Relaxed structures from a DFT study of interstitial Mg at the perfect 60° dislocation in Si (Fd-3m)

They can include metastable forms and reference structures, such as a clean host or a free molecule. Learned potentials proposed many of the starting structures, and made any amorphous part.

The defect in the dipole's cell (MgSi576, charge +1, net moment 1 μB), relaxed in r2SCAN:
577
Lattice="18.2425 -18.9558 -1.0481 21.6862 18.9558 0.6063 0 0 15.3992" pbc="T T T"
Si 23.882 -0.402 -0.206
Si 26.041 0.458 -0.234
Si 17.621 -2.754 -0.068
Si 19.836 -16.192 0.022
Si 22.117 -15.396 0.028
Si 20.039 -6.717 0.048
Si 22.249 -5.923 0.044
Si 15.471 -3.587 0.003
Si 22.09 -3.557 -0.042
Si 24.3 -2.747 -0.025
Si 15.488 -15.413 0.076
Si 15.635 -13.064 0.147
Si 22.276 -13.029 0.075
Si 24.547 -12.269 0.111
Si 17.843 -12.239 0.094
Si 17.885 -9.881 0.11
Si 24.586 -9.876 0.105
Si 20.096 -9.08 0.082
Si 13.496 -6.814 0.148
Si 26.825 -6.657 0.112
Si 15.637 -5.938 0.087
Si 29.056 -3.324 0.118
Si 11.29 -3.176 0.142
Si 13.542 -9.128 0.183
Si 26.842 -9.081 0.162
Si 29.078 -5.774 0.173
Si 10.888 -0.927 0.328
Si 11.345 -9.853 0.352
Si 31.493 -2.656 0.358
Si 9.119 -6.14 0.482
Si 38.838 -0.424 0.546
Si 34.484 0.429 0.526
Si 6.905 -6.783 0.601
Si 9.135 -3.854 0.587
Si 32.155 -0.352 0.601
Si 4.982 -2.743 0.756
Si 34.95 2.759 0.763
Si 33.033 6.801 0.905
Si 5.432 -0.409 0.97
Si 7.706 0.313 1.037
Si 1.175 0.42 0.99
Si 8.399 2.621 1.132
Si 30.764 3.988 1.065
Si 30.801 6.249 1.068
Si 28.594 9.865 1.137
Si 10.84 3.29 1.337
Si 10.837 5.742 1.291
Si 26.462 6.766 1.27
Si 13.079 9.058 1.306
Si 26.406 9.099 1.271
Si 24.294 13.07 1.341
Si 28.647 3.166 1.358
Si 24.467 3.579 1.445
Si 17.673 5.917 1.419
Si 24.302 5.93 1.372
Si 13.09 6.633 1.351
Si 19.884 6.714 1.415
Si 19.83 9.078 1.389
Si 15.33 9.875 1.359
Si 22.042 9.879 1.365
Si 22.088 12.24 1.389
Si 15.369 12.277 1.353
Si 17.646 13.035 1.401
Si 17.804 15.408 1.446
Si 24.449 15.422 1.416
Si 15.62 2.729 1.483
Si 22.314 2.748 1.512
Si 17.827 3.551 1.498
Si 20.104 16.197 1.472
Si 29.206 0.948 1.557
Si 13.971 -0.451 1.668
Si 20.544 -0.409 1.701
Si 27.253 -0.293 1.723
Si 16.11 0.393 1.651
Si 22.728 0.405 1.693
Si 18.747 -3.561 1.874
Si 25.534 -3.496 1.931
Si 14.37 -2.8 1.923
Si 20.93 -2.756 1.859
Si 16.519 -16.229 1.98
Si 18.759 -15.392 1.952
Si 18.928 -13.031 2.007
Si 21.167 -12.232 1.998
Si 21.214 -9.865 2.005
Si 16.797 -9.083 2.041
Si 23.453 -9.077 2.019
Si 16.733 -6.732 2.012
Si 23.412 -6.696 1.979
Si 18.916 -5.92 1.965
Si 25.648 -5.882 2.015
Si 12.357 -3.896 2.048
Si 27.784 -2.618 1.988
Si 14.59 -12.238 2.083
Si 14.614 -9.904 2.103
Si 27.968 -9.923 2.105
Si 30.218 -6.623 2.126
Si 12.43 -6.177 2.126
Si 32.506 -5.885 2.241
Si 10.232 -9.145 2.316
Si 32.629 -3.5 2.283
Si 34.973 -2.764 2.346
Si 10.224 -6.847 2.371
Si 35.486 -0.436 2.447
Si 8.116 -2.948 2.547
Si 37.765 0.39 2.456
Si 31.319 0.725 2.534
Si 5.857 -5.962 2.55
Si 5.929 -3.635 2.648
Si 33.999 3.654 2.715
Si 10.84 -0.891 2.772
Si 31.806 2.993 2.839
Si 34.074 5.98 2.797
Si 2.204 -0.398 2.912
Si 4.487 0.408 2.944
Si 8.562 -0.667 2.958
Si 4.958 2.745 3
Si 29.691 6.893 3.028
Si 7.302 3.467 3.061
Si 7.419 5.857 3.092
Si 29.683 9.184 3.062
Si 27.53 6.086 3.229
Si 9.707 6.598 3.193
Si 11.955 9.899 3.212
Si 25.311 9.92 3.193
Si 25.34 12.252 3.243
Si 12.147 2.628 3.316
Si 27.6 3.771 3.339
Si 14.283 5.879 3.296
Si 21.006 5.921 3.343
Si 16.515 6.699 3.329
Si 23.192 6.729 3.297
Si 16.473 9.08 3.293
Si 23.133 9.083 3.281
Si 18.711 9.869 3.312
Si 18.76 12.239 3.324
Si 21.003 13.033 3.324
Si 18.991 2.754 3.442
Si 25.54 2.796 3.4
Si 14.393 3.497 3.373
Si 21.176 3.562 3.42
Si 21.177 15.393 3.387
Si 23.424 16.224 3.369
Si 12.686 0.31 3.496
Si 17.222 -0.417 3.615
Si 23.92 -0.389 3.646
Si 19.387 0.407 3.599
Si 26.091 0.483 3.631
Si 15.481 -3.593 3.848
Si 22.098 -3.551 3.803
Si 17.627 -2.76 3.788
Si 24.313 -2.737 3.822
Si 19.823 -16.194 3.865
Si 15.486 -15.418 3.923
Si 22.105 -15.391 3.873
Si 22.27 -13.025 3.921
Si 17.847 -12.241 3.943
Si 20.099 -9.078 3.929
Si 20.043 -6.714 3.893
Si 15.635 -5.946 3.942
Si 22.255 -5.918 3.89
Si 11.213 -2.989 3.857
Si 15.639 -13.064 3.986
Si 24.543 -12.264 3.956
Si 17.888 -9.881 3.958
Si 24.587 -9.871 3.952
Si 26.844 -9.075 4.009
Si 26.832 -6.649 3.962
Si 29.085 -5.764 4.023
Si 29.08 -3.311 3.973
Si 13.543 -9.167 4.06
Si 13.507 -6.858 4.052
Si 11.337 -9.883 4.207
Si 31.515 -2.645 4.202
Si 9.129 -6.085 4.324
Si 9.129 -3.788 4.413
Si 38.797 -0.427 4.372
Si 32.188 -0.336 4.369
Si 34.478 0.416 4.38
Si 6.911 -6.732 4.457
Si 5.006 -2.747 4.623
Si 34.952 2.749 4.599
Si 1.13 0.421 4.819
Si 30.807 3.821 4.817
Si 33.019 6.767 4.754
Si 5.539 -0.424 4.864
Si 30.804 6.117 4.885
Si 7.88 0.291 4.977
Si 8.434 2.627 4.993
Si 28.584 9.922 5.006
Si 10.845 5.748 5.145
Si 26.403 6.891 5.113
Si 26.379 9.195 5.118
Si 10.856 3.299 5.196
Si 24.287 5.95 5.224
Si 13.095 6.635 5.202
Si 13.083 9.059 5.157
Si 19.828 9.081 5.24
Si 15.339 9.857 5.216
Si 22.042 9.882 5.215
Si 15.386 12.247 5.218
Si 22.087 12.243 5.242
Si 24.3 13.061 5.197
Si 15.608 2.729 5.329
Si 28.705 3.01 5.256
Si 17.822 3.548 5.346
Si 24.432 3.592 5.31
Si 17.668 5.917 5.269
Si 19.881 6.715 5.265
Si 17.656 13.018 5.259
Si 17.826 15.384 5.314
Si 24.462 15.417 5.278
Si 20.108 16.188 5.325
Si 22.287 2.759 5.364
Si 13.839 -0.497 5.489
Si 20.545 -0.409 5.535
Si 16.006 0.381 5.483
Si 22.709 0.416 5.517
Si 27.224 -0.327 5.625
Si 18.751 -3.566 5.724
Si 20.932 -2.756 5.704
Si 16.525 -16.227 5.828
Si 18.762 -15.395 5.804
Si 21.167 -12.236 5.85
Si 23.406 -6.704 5.828
Si 18.922 -5.924 5.813
Si 12.284 -3.728 5.81
Si 25.524 -3.51 5.78
Si 14.371 -2.804 5.76
Si 27.77 -2.641 5.836
Si 18.929 -13.035 5.859
Si 14.597 -12.263 5.933
Si 21.212 -9.868 5.856
Si 16.798 -9.087 5.89
Si 23.45 -9.083 5.869
Si 16.739 -6.733 5.861
Si 12.38 -6.053 5.941
Si 25.639 -5.892 5.864
Si 14.627 -9.938 5.961
Si 27.968 -9.92 5.953
Si 30.22 -6.621 5.975
Si 32.511 -5.888 6.086
Si 32.638 -3.505 6.123
Si 10.235 -9.132 6.154
Si 10.214 -6.83 6.21
Si 34.981 -2.758 6.196
Si 35.511 -0.429 6.286
Si 37.781 0.389 6.312
Si 31.367 0.674 6.269
Si 29.069 0.901 6.295
Si 5.869 -5.945 6.418
Si 8.178 -2.944 6.423
Si 5.972 -3.617 6.519
Si 34.001 3.639 6.557
Si 34.076 5.965 6.643
Si 2.165 -0.395 6.731
Si 4.435 0.419 6.747
Si 31.814 2.954 6.675
Si 4.949 2.75 6.838
Si 29.704 6.861 6.833
Si 8.767 -0.722 6.918
Si 7.297 3.481 6.899
Si 7.415 5.867 6.935
Si 29.696 9.162 6.887
Si 27.491 6.201 7.025
Si 9.705 6.603 7.04
Si 27.553 3.922 7.054
Si 14.281 5.869 7.148
Si 23.131 9.092 7.136
Si 11.956 9.901 7.061
Si 25.309 9.933 7.075
Si 25.348 12.264 7.112
Si 12.151 2.594 7.175
Si 25.555 2.797 7.225
Si 14.392 3.485 7.227
Si 21.003 5.924 7.197
Si 16.514 6.691 7.186
Si 23.187 6.737 7.154
Si 16.474 9.072 7.153
Si 18.711 9.863 7.169
Si 18.758 12.233 7.187
Si 20.998 13.031 7.18
Si 21.165 15.392 7.245
Si 23.408 16.222 7.216
Si 18.983 2.753 7.294
Si 21.164 3.563 7.277
Si 17.21 -0.415 7.43
Si 12.751 0.282 7.42
Si 19.384 0.405 7.428
Si 23.807 -0.399 7.485
Si 25.946 0.441 7.459
Si 22.088 -3.559 7.65
Si 17.618 -2.756 7.629
Si 19.828 -16.194 7.719
Si 22.111 -15.398 7.727
Si 20.037 -6.719 7.744
Si 22.247 -5.924 7.738
Si 15.469 -3.59 7.702
Si 24.292 -2.738 7.662
Si 15.492 -15.422 7.774
Si 15.639 -13.071 7.842
Si 22.273 -13.03 7.772
Si 24.546 -12.271 7.809
Si 17.844 -12.242 7.792
Si 17.885 -9.883 7.807
Si 24.586 -9.877 7.803
Si 20.095 -9.081 7.779
Si 13.493 -6.821 7.845
Si 26.827 -6.656 7.809
Si 15.635 -5.941 7.785
Si 29.07 -3.316 7.817
Si 11.291 -3.174 7.843
Si 13.538 -9.137 7.877
Si 26.841 -9.08 7.858
Si 29.079 -5.769 7.872
Si 11.34 -9.866 8.048
Si 31.509 -2.654 8.025
Si 10.89 -0.925 8.03
Si 32.229 -0.363 8.134
Si 9.12 -6.135 8.185
Si 38.818 -0.421 8.231
Si 34.492 0.411 8.214
Si 6.906 -6.778 8.309
Si 9.136 -3.85 8.289
Si 34.962 2.74 8.439
Si 4.979 -2.74 8.461
Si 30.81 3.851 8.639
Si 33.029 6.786 8.589
Si 5.428 -0.406 8.671
Si 7.705 0.313 8.738
Si 1.161 0.417 8.684
Si 28.984 0.961 8.702
Si 30.817 6.139 8.716
Si 8.398 2.62 8.831
Si 28.591 9.872 8.848
Si 28.625 3.209 8.94
Si 10.84 3.288 9.035
Si 10.837 5.74 8.988
Si 13.091 6.629 9.049
Si 26.419 6.845 8.997
Si 13.08 9.053 9.004
Si 26.385 9.157 8.989
Si 24.443 3.586 9.142
Si 17.672 5.916 9.123
Si 24.287 5.941 9.075
Si 19.883 6.714 9.121
Si 19.828 9.079 9.095
Si 15.334 9.862 9.071
Si 22.04 9.882 9.071
Si 22.085 12.242 9.094
Si 15.374 12.258 9.077
Si 17.648 13.027 9.118
Si 24.292 13.069 9.053
Si 24.447 15.421 9.123
Si 15.619 2.728 9.185
Si 22.293 2.753 9.213
Si 17.826 3.551 9.203
Si 17.804 15.398 9.182
Si 20.101 16.195 9.188
Si 13.974 -0.453 9.37
Si 20.514 -0.413 9.4
Si 27.177 -0.296 9.401
Si 16.114 0.392 9.353
Si 22.682 0.408 9.391
Si 18.743 -3.566 9.571
Si 25.512 -3.506 9.616
Si 14.37 -2.803 9.623
Si 20.925 -2.759 9.553
Si 16.516 -16.22 9.688
Si 18.757 -15.391 9.655
Si 18.928 -13.029 9.707
Si 21.166 -12.235 9.697
Si 21.211 -9.867 9.703
Si 16.79 -9.092 9.738
Si 23.447 -9.085 9.716
Si 16.728 -6.739 9.71
Si 23.401 -6.705 9.674
Si 18.912 -5.925 9.662
Si 25.632 -5.895 9.707
Si 12.358 -3.901 9.747
Si 27.747 -2.626 9.666
Si 14.575 -12.256 9.774
Si 14.604 -9.919 9.797
Si 27.962 -9.934 9.801
Si 30.202 -6.642 9.823
Si 12.429 -6.183 9.824
Si 31.051 0.705 9.811
Si 32.486 -5.875 9.946
Si 10.232 -9.155 10.01
Si 32.565 -3.48 9.988
Si 10.223 -6.855 10.07
Si 34.932 -2.753 10.069
Si 35.501 -0.434 10.117
Si 8.117 -2.947 10.248
Si 37.773 0.391 10.165
Si 5.856 -5.959 10.255
Si 5.93 -3.633 10.351
Si 33.967 3.6 10.386
Si 10.842 -0.893 10.474
Si 31.775 2.862 10.479
Si 34.055 5.938 10.477
Si 2.194 -0.397 10.609
Si 4.479 0.409 10.643
Si 8.563 -0.666 10.658
Si 4.953 2.744 10.698
Si 29.718 6.829 10.686
Si 29.696 9.133 10.744
Si 7.299 3.464 10.759
Si 7.415 5.853 10.79
Si 27.605 3.782 10.932
Si 27.533 6.092 10.896
Si 9.704 6.591 10.89
Si 11.951 9.887 10.907
Si 25.308 9.925 10.927
Si 12.146 2.626 11.016
Si 14.282 5.877 10.997
Si 16.515 6.695 11.036
Si 23.19 6.729 11.005
Si 16.473 9.075 11.004
Si 23.132 9.084 10.987
Si 18.711 9.865 11.021
Si 18.76 12.235 11.037
Si 25.339 12.255 10.961
Si 21.002 13.032 11.032
Si 18.991 2.751 11.148
Si 25.545 2.794 11.076
Si 14.393 3.495 11.075
Si 21.174 3.56 11.129
Si 21.005 5.919 11.051
Si 21.178 15.393 11.096
Si 23.424 16.224 11.076
Si 12.687 0.308 11.197
Si 17.221 -0.419 11.323
Si 23.876 -0.397 11.33
Si 19.387 0.404 11.311
Si 26.031 0.468 11.305
Si 15.481 -3.597 11.549
Si 22.092 -3.554 11.499
Si 17.628 -2.763 11.488
Si 24.303 -2.742 11.514
Si 19.821 -16.193 11.567
Si 22.102 -15.395 11.574
Si 15.542 -15.325 11.633
Si 22.263 -13.033 11.621
Si 17.87 -12.207 11.644
Si 20.106 -9.068 11.629
Si 20.044 -6.708 11.592
Si 15.633 -5.952 11.641
Si 22.254 -5.919 11.588
Si 28.938 -3.465 11.648
Si 11.213 -2.993 11.556
Si 15.666 -13 11.688
Si 24.533 -12.281 11.656
Si 17.897 -9.859 11.658
Si 24.568 -9.896 11.651
Si 26.817 -9.117 11.706
Si 26.779 -6.713 11.656
Si 29.01 -5.864 11.716
Si 13.539 -9.178 11.757
Si 13.505 -6.867 11.751
Si 31.249 -2.753 11.849
Si 30.949 -0.434 11.788
Si 11.334 -9.9 11.902
Si 9.129 -6.092 12.021
Si 6.916 -6.752 12.147
Si 9.129 -3.794 12.112
Si 38.802 -0.428 12.078
Si 34.77 0.601 12.058
Si 5.008 -2.744 12.324
Si 35.02 2.877 12.31
Si 33.018 6.745 12.436
Si 1.132 0.424 12.523
Si 30.824 3.756 12.468
Si 5.536 -0.421 12.562
Si 30.817 6.064 12.566
Si 7.879 0.292 12.676
Si 8.432 2.627 12.692
Si 28.596 9.895 12.687
Si 28.73 2.908 12.752
Si 10.843 5.746 12.844
Si 26.442 6.829 12.829
Si 26.399 9.148 12.829
Si 10.854 3.298 12.895
Si 24.301 5.941 12.924
Si 13.093 6.634 12.902
Si 13.079 9.058 12.856
Si 19.829 9.076 12.944
Si 15.331 9.867 12.918
Si 22.042 9.879 12.92
Si 22.09 12.24 12.945
Si 15.372 12.264 12.918
Si 24.3 13.064 12.908
Si 29.253 0.621 13.006
Si 15.608 2.727 13.032
Si 24.455 3.586 13.001
Si 17.669 5.912 12.973
Si 19.882 6.71 12.971
Si 17.647 13.026 12.962
Si 17.812 15.394 13.015
Si 24.466 15.419 12.983
Si 20.101 16.19 13.028
Si 22.306 2.752 13.065
Si 17.823 3.543 13.052
Si 13.839 -0.5 13.191
Si 20.558 -0.41 13.249
Si 16.006 0.379 13.188
Si 22.73 0.409 13.234
Si 27.177 -0.362 13.272
Si 18.752 -3.568 13.427
Si 20.935 -2.759 13.408
Si 16.53 -16.209 13.532
Si 18.769 -15.389 13.508
Si 23.393 -6.714 13.53
Si 18.921 -5.927 13.515
Si 12.283 -3.735 13.509
Si 25.494 -3.535 13.483
Si 14.37 -2.808 13.46
Si 27.726 -2.68 13.531
Mg 32.649 0.687 13.453
Si 18.93 -13.029 13.56
Si 14.572 -12.279 13.639
Si 21.168 -12.237 13.552
Si 21.208 -9.87 13.557
Si 16.79 -9.094 13.591
Si 23.445 -9.092 13.57
Si 16.736 -6.738 13.563
Si 12.378 -6.06 13.639
Si 25.624 -5.915 13.564
Si 14.612 -9.948 13.664
Si 27.962 -9.925 13.654
Si 30.202 -6.63 13.67
Si 10.233 -9.148 13.849
Si 32.484 -5.843 13.77
Si 32.56 -3.428 13.782
Si 10.212 -6.843 13.907
Si 34.943 -2.721 13.872
Si 35.551 -0.402 13.998
Si 37.818 0.401 14.031
Si 5.874 -5.953 14.107
Si 8.179 -2.947 14.121
Si 5.975 -3.624 14.214
Si 33.916 3.597 14.294
Si 34.035 5.942 14.347
Si 2.169 -0.392 14.432
Si 4.438 0.42 14.448
Si 4.951 2.75 14.538
Si 31.625 3.033 14.51
Si 29.719 6.831 14.517
Si 8.765 -0.724 14.616
Si 7.298 3.479 14.6
Si 7.413 5.864 14.636
Si 29.694 9.137 14.573
Si 27.665 3.705 14.724
Si 27.554 6.031 14.707
Si 9.703 6.6 14.741
Si 14.278 5.87 14.848
Si 16.47 9.073 14.849
Si 23.139 9.083 14.835
Si 11.953 9.896 14.762
Si 25.324 9.909 14.774
Si 25.357 12.247 14.81
Si 12.149 2.595 14.874
Si 25.575 2.783 14.921
Si 14.389 3.485 14.927
Si 21.012 5.918 14.898
Si 16.511 6.692 14.884
Si 23.199 6.729 14.852
Si 18.708 9.863 14.866
Si 18.757 12.232 14.88
Si 20.998 13.03 14.877
Si 21.171 15.39 14.938
Si 23.409 16.228 14.914
Si 30.449 0.927 14.973
Si 18.994 2.751 14.995
Si 21.179 3.557 14.977
Si 17.216 -0.414 15.134
Si 12.748 0.281 15.119
Si 19.393 0.404 15.136
